Calculated properties

r2SCAN+rVV10, averaged at 300 K run on CaPbSb2Br4 in P21/m finished: average hole effective mass = 4.45 m₀
r²SCAN run on rhombohedral CsSbO3 in R-3 finished: V/N = 20.1 Å^3/atom